Computed values

NaPd₆InO₈ (space group No. 200) | r2SCAN | reflectance (450 nm) 36 % | reflectance (550 nm) 36 % | reflectance (633 nm) 38 % | reflectance (650 nm) 39 %
AgCuSc₂O₄ (space group No. 187) | r2SCAN | mean electron effective mass 1.00 electron masses
TiMoSi (space group No. 62) | r2SCAN | states at the Fermi level per eV per atom of its element (Ti 3d) 0.68 | states at the Fermi level per eV per atom of its element (Mo 4d) 0.56 | states at the Fermi level per eV per atom of its element (Si 3p) 0.078
Ti₄Co (space group No. 87) | r2SCAN | magnetisation 0.002 T | spin polarisation at Fermi level 2 %
C₁₂H₁₆N₂O₂S (space group No. 2) | r2SCAN+rVV10 | field gradient Vzz (S) 4.05 ×10²¹ V/m² | field gradient's asymmetry (S) 0.43 | quadrupole coupling size (S) 6.80 MHz | highest NQR line (S) 3.51 MHz
RbKPb2As2 (space group P3m1) | r2SCAN+rVV10 shifted to the HSE06 gap | refractive index at 589 nm (across c) 4.26 | refractive index at 589 nm (along c) 3.13
Ag₅Zn₂ (space group No. 15) | r2SCAN | interband ε2 (3 eV) 3.4 | interband ε2 (5 eV) 3.9
Pd₃Pt₄Al₂ (space group No. 12) | r2SCAN | mean Bader charge (Pd) -0.27 e | mean Bader charge (Pt) -0.83 e | mean Bader charge (Al) 2.06 e
Ba4LaIr3O12 (space group C2/m) | r2SCAN | electrons per atom (filled shells, Ba 5p) 5.9 | band centre from the valence band top (filled shells, Ba 5p) -12.36 eV | electrons per atom (filled shells, La 5d) 1.3 | band centre from the valence band top (filled shells, La 5d) -3.66 eV | electrons per atom (filled shells, La 4f) 0.3 | band centre from the valence band top (filled shells, La 4f) -2.72 eV
Y₂CoRhZn (space group No. 44) | r2SCAN | mean Bader basin volume (Y) 16.0 Å³ | mean Bader basin volume (Co) 19.9 Å³ | mean Bader basin volume (Rh) 25.3 Å³ | mean Bader basin volume (Zn) 18.8 Å³
SrRhGa₁₁ (space group No. 12) | r2SCAN | unscreened plasma energy of free electrons 5.10 eV | least unscreened plasma energy over polarisations 4.20 eV | lowest plasmon 13.71 eV | plasmonic quality −ε1/ε2 at 633 nm 0.59 | sunlight absorbed by an opaque piece 26 % | daylight through a 10 nm film 13 %
SrAg9Al2 (space group I41/amd) | r2SCAN | unscreened plasma energy of free electrons 4.18 eV | least unscreened plasma energy over polarisations 4.01 eV | lowest plasmon 7.46 eV | plasmonic quality −ε1/ε2 at 633 nm 2.8 | sunlight absorbed by an opaque piece 16 % | daylight through a 10 nm film 43 %